PBEsol gives a neutral H interstitial in Y4ZnN3 [P63/mmc] (48-atom cell, from the pure elements) a ΔE_f of -0.40 eV.